Calculated properties

crystal, symmetry, case, experiment, method, remark, result
Pt2Ni, Immm, spin-unpolarized, -, RPA@PBEsol, doubtful: it includes the strain energy of another functional's geometry, energy with respect to the ferromagnetically initialized state 141.3 meV per Ni atom
Ir4CoAl5, P4/mmm, +1.2% biaxial strain in the (001) plane, -, r²SCAN, -, net magnetization 0.1 Bohr magnetons per atom
C10H4P2S2, P21/c, -, -, r²SCAN+D4, -, hole effective mass m_h* harmonically averaged over directions 1.653 m₀
K2AgAuO2, C2/m, -, -, r²SCAN+D3(BJ), doubtful, hole effective mass m_h* harmonically averaged over directions 0.700 m₀
CsLi2Br3, P-4m2, -, -, LDA, -, m_e* 0.33 m₀
zinc-blende CdS, F-43m, -, "CdS (P63mc): hole mass = 0.8 m_e (300 K); CdS (hexagonal, P63mc): shear modulus = 15 GPa (293 K, polycrystal average from single-crystal data), Young's modulus = 42 GPa (polycrystal, 293 K), Poisson's ratio = 0.38 (293 K, polycrystal average from single-crystal data); CdS (hexagonal, class 6mm, P63mc): transverse speed of sound = 1800 m/s (piezoelectrically stiffened shear mode v4D); CdS (hexagonal, point group 6mm, P63mc): longitudinal speed of sound = 4500 m/s (single crystal, extensional mode)", GGA-PBEsol, -, hole effective mass m_h* harmonically averaged over directions 0.270 m₀; Hill shear modulus 17.69 GPa; aggregate Young's modulus Y (VRH) 48.41 GPa; Poisson's ratio from the Hill-averaged bulk and shear moduli 0.368; polycrystalline P-wave velocity 4.195 km s⁻¹; transverse elastic wave velocity in the polycrystal 1.915 km s⁻¹
MgAg2C2O6, P-3, -, -, HSE06, -, theoretical minimum vertical band gap 4.390 eV
CoRh3As4S4, R3, -, -, HSE06, -, theoretical minimum vertical band gap 2.239 eV; hole effective mass m_h* harmonically averaged over directions 0.365 m₀
Mg2Cd4Se2S3Te, Cm, -, -, PBE0-1/3, -, theoretical band gap E_g 3.0 eV
Ca4RhAl3, Pmm2, on the lattice of Ca4RhGa3, -, AM05, -, theoretical band gap E_g 0.0 eV
HfCoSi, R-3m, on the lattice of VCoSi, -, SevenNet-l3i5 (machine-learned potential), -, bulk modulus 262 GPa
Hf2GaC, R3m, pressurized to 2 GPa, -, WC, "doubtful: the average over energy may be far from the value at the Fermi level itself, and can even change the other way", DOS within ~0.2 eV of E_F 0.277 states/eV per atom
Na2MnSnSe4, I-4, -, -, HSE06, doubtful: the result may have an error that comes from the set-up or the analysis, absorption edge at α = 10 μm⁻¹ 2.315 eV
Al3CoNi, P3m1, same cell size and shape as Al3NiPt, -, GGA-PBEsol, -, DOS within ~0.2 eV of E_F 0.625 states/eV per atom; Hill shear modulus 69.72 GPa; aggregate Young's modulus Y (VRH) 167.9 GPa; C11 183.6 GPa; C12 55.67 GPa; C13 41.85 GPa
Mn3Cu, Pmmn, -2.25% [001] uniaxial strain, -, GGA-PBEsol, doubtful, atomic volume 11 Å³/atom
Zr4CoSi4, C2/m, -, -, HSE06, doubtful: it includes the strain energy of another functional's geometry, formation energy -0.9 eV/atom
TaNbPd, P4/nmm, -, -, GGA-PBEsol, -, reflectivity at 589 nm 58.90 %; RI at 589 nm 3.842; imaginary part of the refractive index at 589 nm 3.735; RI at 193 nm 1.152; imaginary part of the refractive index at 193 nm 2.736
Ir3Ag2Cu2, I4mm, -, -, r²SCAN, -, formation energy 0.2 eV/atom
ZrTaNi2Ge4, P4mm, +2.4% [001]/[100] shear strain, -, r²SCAN, -, DOS within ~0.2 eV of E_F 0.744 states/eV per atom; strain energy E_s 2.973 meV atom⁻¹; shear stress τ 2.576 GPa
NaNCO, R3m, -1.2% biaxial strain in the (0001) plane, -, LDA, -, m_e* 0.60 m₀
Ti2RhNiAg2Al2, F222, -, -, GGA-PBEsol, -, formation energy -0.3 eV/atom
Mg4SnSiO8, P3m1, -1% [1-100] uniaxial strain, -, r²SCAN, -, atomic volume 11 Å³/atom
Ti2Fe3Al, P4/mmm, -, -, PET-OMat-S (machine-learned potential), -, atomic volume 13 Å³/atom
C14H14Cl2HgN2O, P-1, -, -, rVV10, doubtful: the cell isn't fully relaxed, m_e* 2.97 m₀